First-principles data

## NaZnP [P63/mmc]
MACE-MPA-0 (machine-learned potential) results
formation energy: -0.43 eV/atom

## indium(II) selenide (InSe) [F-43m]
rVV10 results
formation energy: -0.27 eV/atom
lab value: InSe (phase not stated): formation enthalpy -120 kJ/mol, or -0.622 eV/atom

## Ga5N2Sb3 [Imm2]
rev-vdW-DF2 results
remark: doubtful: it includes the strain energy of another functional's geometry
formation energy: -0.08 eV/atom

## LaYS2 [R-3m]
DFT-PBEsol results
formation energy: -2.21 eV/atom

## Sc3Zr [Cmmm]
BLYP results
formation energy: 0.03 eV/atom

## InGaSe2 [Cm]
PET-OMAD-S+D3(BJ) (machine-learned potential) results
remark: doubtful: it relaxed to a cell whose proportions differ from the given one's by over 8%
formation energy: -0.42 eV/atom

## Ca4PBiBr2 [P2/m]
mBEEF results
formation energy: -1.56 eV/atom

## CsLiS [R-3m]
DFT-HSE06 results
formation energy: -1.08 eV/atom

## Ta2WMoC4 [Pmm2]
DFT (LDA) results
remark: doubtful: it includes the strain energy of another functional's geometry
formation energy: -0.26 eV/atom

## Pb6CdTe7 [I4/mmm]
DFT-PBEsol results
formation energy: -0.35 eV/atom

## LuCuSn [P63mc]
BEEF-vdW results
formation energy: -0.50 eV/atom

## Hg5Se3Te2 [Imm2]
WC results
remark: doubtful: it includes the strain energy of another functional's geometry
formation energy: -0.19 eV/atom